crystal	space group	system	functional	remark	result	expt.
orthorhombic Sn3Ge5	Amm2	neutral Cu at an interstitial site (Cu_{i}), 32-atom host supercell, Ge-rich regime	r2SCAN+rVV10	doubtful: it includes the strain energy of another functional's geometry	formation energy 1.27 eV	-
hexagonal NaMo3Se3	P6_3/m	-	GGA-PBEsol	-	unit-cell edge length a 8.598 Å; c-axis length 4.463 Å; ρ 6.368 g/cm^3; mean distance to the closest neighbouring atom 2.684 Å; minimum nearest-neighbour distance 2.598 Å	a = 8.655, c = 4.485 Å (Tl2Mo6Se6 type, single crystal, X-ray diffraction)
monoclinic YSc4AlN6	Pm	-	GGA-PBE	doubtful: the gap is so narrow that the bands may be inverted	electron band mass 0.22 m_e	-
tetragonal Bi2O2S	I4/mmm	(101) slab, 7.3 Å slab	PBE+D3(BJ)	-	calculated direct band gap 2.053 eV	-
Hf5ZrN6	P-6m2	-	PET-OMat-S (machine-learned potential)	-	compression modulus 238 GPa	-
CrB-type NiB	-	(001) slab, 7.5 Å slab	DFT-LDA	-	density of states N(E) averaged over approximately EF ± 0.2 eV 0.365 states/eV per atom	-
tetragonal HfZrC2	P4/mmm	(110) slab, 9.3 Å slab	GGA-PBEsol	-	mean distance to the closest neighbouring atom 2.269 Å; film thickness t from the outermost nuclear positions 6.975 Å; minimum nearest-neighbour distance 2.204 Å	-
rhombohedral Al2CS	R-3m	-	PBE+D4	doubtful: it includes the strain energy of another functional's geometry	enthalpy of formation -0.54 eV per atom	-